First-principles data

- vitreous TiSi2O6, reaction Ti-O + NH3 → Ti-NH2 + H-O of one molecule with one Ti-O bond, at one 1.82 Å bond picked for a low transition state, with the attacked Ti bonded to 6 O, and the leaving O to 1 Si and 1 Ti at an angle of 140° to the bond, before the molecule comes: r2SCAN+rVV10 (remark: a learned potential made the glass) Bader atomic charge Q of the attacked titanium centre 2.30 e, leaving O Bader charge -1.37 e
- vitreous TiO2, reaction Ti-O + H2S → Ti-SH + H-O of one molecule with one Ti-O bond, in the pre-reaction complex at one representative 2.17 Å Ti–O bond, attacked Ti coordinated by 6 O, leaving O by 3 Ti at 102° and 112° to that bond: r2SCAN+rVV10 (remark: a learned potential made the glass; other bonds change too) Bader atomic charge Q of the attacked titanium centre 2.24 e, leaving O Bader charge -1.16 e, net atomic charge of the molecule's S from Bader analysis -0.04 e, transferred-H Bader charge 0.06 e